[BEEF-vdW] Hg2GeSiP4 (I-4): V/N = 23 Å3/atom
[MS0] NbMoO₅ (P4/nmm): V/N = 14 Å3/atom
[MS1] Sc4AsP2Se (P4/mmm): V/N = 20 Å3/atom
[PET-OMAD-S (machine-learned potential)] Ba₆As₄BiSb (P31m): V/N = 38 Å3/atom